O3-NaTiS2 [R-3m], neutral Ti vacancy, 28-atom cell, from the pure elements by HSE06 (remark: doubtful: it includes the strain energy of another functional's geometry) => formation energy 2.4 eV